Computed values

With hybrid DFT (HSE06), we obtain for δ′-NbN (at 1.5 GPa, started as NiAs type) (remark: doubtful: it includes the strain energy of another functional's geometry) an enthalpy with the P63/mmc phase taken as zero of -49.02 meV per atom.